Simulation summary

We ran DFT-PBEsol on LaLuO<sub>3</sub> [C2/m] and found that its formation energy is -3.5 eV atom⁻¹.